Task: estimate the r²SCAN+rVV10 with HSE06 band edges result for a substitutional P impurity at the Se site (P_Se) in monoclinic In₆Se₇ (space group P2₁/m, no. 11) (2e site (0.24, 0.25, 0.23)).
Answer: acceptor ionization energy (0/-) 0.00 eV and charge-state transition level (0/-) under the CBM 0.30 eV

Q: What does r²SCAN with HSE06 band edges give for N on Ga's site in ScGa7N8 (space group Cm) (site 4b at 0.34 0.25 0.17) (remark: further charges may be stable)?
A: The charge-state transition level (2+/+) referenced to the VBM is 1.29 eV, the charge-state transition level (2+/+) under the CBM is 2.09 eV, the charge-state transition level (+/0) referenced to the VBM is 1.67 eV, the donor ionization energy (+/0) is 1.71 eV, the acceptor ionization energy (0/-) is 2.38 eV and the charge-state transition level (0/-) under the CBM is 1.00 eV.